Simulation summary

compound	functional	remark	E_f (q = 0) vs. α-S [eV]	formation energy of the neutral defect under Sn-rich conditions [eV]	formation energy of the neutral defect under S-rich conditions [eV]
2V_S (adjacent, same sublayer) in free-standing monolayer 1T-SnS₂	r2SCAN+rVV10	the same atoms are lower as another defect; not checked against measurements	3.62	2.24	3.62